Calculated properties

Q: What does hybrid DFT (HSE06) give for tetragonal V3O4 (#139) (remark: doubtful)?
A: The theoretical E_gap is 0.00 eV.

Task: estimate the hybrid DFT (HSE06) result for orthorhombic Cs2Li2MgZnS4 (#21).
Answer: theoretical E_gap 4.07 eV